First-principles data

| Crystal | Space group | Case | Functional | Remark | Result |
|---|---|---|---|---|---|
| Y8C3Se4O | No. 166 | - | r²SCAN | - | DOS near E_F (about ±0.4 eV) 0.251 states/eV per atom |
| Sc6ZrSe8 | I4/mmm | neutral Se vacancy (5-fold site), 30-atom cell | r²SCAN | - | DOS near E_F (about ±0.4 eV) 0.511 states/eV per atom |
| Mn2PAs | Pmn21 | - | BEEF-vdW | - | DOS near E_F (about ±0.4 eV) 0.593 states/eV per atom; electron spin polarization in an energy window around E_F -41.43 %; maximum atom-resolved spin moment 1.641 Bohr magnetons |
| Ta4B7P | Cmmm | close pair | r²SCAN | - | DOS near E_F (about ±0.4 eV) 0.347 states/eV per atom |
| TiPt6Sn | No. 123 | - | HSE06 | - | DOS near E_F (about ±0.4 eV) 0.264 states/eV per atom |
| FeNi7 | No. 187 | silver-for-nickel substitution (site 1 of 4), 3.57% Ag | SCAN+rVV10 | doubtful: differences from other cells or methods may come from unequal k-meshes, smearings or other settings | DOS near E_F (about ±0.4 eV) 1.033 states/eV per atom; electron spin polarization in an energy window around E_F -73.34 %; M_tot per cell 31.2 Bohr magnetons |
| L12 NbRu3 | Pm-3m | Al substituting for Nb, 25% Al | HISS | - | DOS near E_F (about ±0.4 eV) 0.754 states/eV per atom |
| ZrTiSe4 | No. 10 | calcium-for-titanium substitution, 1 in 4 | r2SCAN+rVV10 | - | DOS near E_F (about ±0.4 eV) 0.316 states/eV per atom |
| Ba3Ga4Si2 | No. 12 | neutral silicon vacancy, 27-atom cell | BEEF-vdW | - | DOS near E_F (about ±0.4 eV) 0.561 states/eV per atom |
| Ir2CoNi | No. 139 | - | rev-vdW-DF2 | - | DOS near E_F (about ±0.4 eV) 1.466 states/eV per atom; electron spin polarization in an energy window around E_F -10.51 %; maximum atom-resolved spin moment 0.490 Bohr magnetons |
| MoWRu6Ge8 | No. 146 | - | SCAN+rVV10 | - | DOS near E_F (about ±0.4 eV) 0.558 states/eV per atom |
| SrPt5Sb | No. 2 | - | r2SCAN-L | - | DOS near E_F (about ±0.4 eV) 0.642 states/eV per atom |
| La5Ir2Sb | No. 69 | - | rev-vdW-DF2 | - | DOS near E_F (about ±0.4 eV) 0.870 states/eV per atom |
| TaVCrC2 | No. 160 | - | MS0 | - | DOS near E_F (about ±0.4 eV) 0.655 states/eV per atom |
| Pd5Au2Ag | Pbam | Cd substituting for Ag, 1 in 4 | r²SCAN | - | DOS near E_F (about ±0.4 eV) 0.946 states/eV per atom |
| Ba6Ag5Ga | No. 12 | neutral silver vacancy (site 1 of 3), 24-atom cell | rev-vdW-DF2 | - | DOS near E_F (about ±0.4 eV) 0.792 states/eV per atom |
| TaPd6Bi | No. 123 | - | optPBE-vdW | - | DOS near E_F (about ±0.4 eV) 0.566 states/eV per atom |
| Sr6N2OF3 | No. 12 | neutral fluorine vacancy (site 1 of 2), 36-atom cell | HSE06 | - | DOS near E_F (about ±0.4 eV) 0.231 states/eV per atom |
| TiTaCo2Al4 | No. 99 | zirconium-for-tantalum substitution, 1 in 4 | r²SCAN | - | DOS near E_F (about ±0.4 eV) 0.641 states/eV per atom |
| Heusler HfCo2Sn | No. 225 | iron-for-cobalt substitution, 1 in 16 | HSE06 | - | DOS near E_F (about ±0.4 eV) 0.347 states/eV per atom; electron spin polarization in an energy window around E_F -25.01 %; M_tot per cell 16.15 Bohr magnetons; maximum atom-resolved spin moment 1.641 Bohr magnetons |
| Co2AuSn | No. 47 | iron-for-cobalt substitution (site 1 of 2), under +1% of biaxial strain in the (100) plane ({110} on the underlying tetragonal axes), 1 in 16 | PBEsol | - | DOS near E_F (about ±0.4 eV) 1.056 states/eV per atom; electron spin polarization in an energy window around E_F -45.81 %; M_tot per cell 10.9 Bohr magnetons; maximum atom-resolved spin moment 2.404 Bohr magnetons |
| FeRh3Al2 | No. 123 | nickel-for-iron substitution, 1 in 4 | r2SCAN+rVV10 | - | DOS near E_F (about ±0.4 eV) 0.357 states/eV per atom; electron spin polarization in an energy window around E_F -44.21 %; M_tot per cell 14.85 Bohr magnetons; maximum atom-resolved spin moment 3.488 Bohr magnetons |
| PuBr3 | No. 176 | - | PBEsol | doubtful | DOS near E_F (about ±0.4 eV) 1.820 states/eV per atom; electron spin polarization in an energy window around E_F 100 % |
| TaRhNi4 | No. 216 | neutral nickel vacancy, 24-atom cell | HSE06 | - | DOS near E_F (about ±0.4 eV) 0.622 states/eV per atom |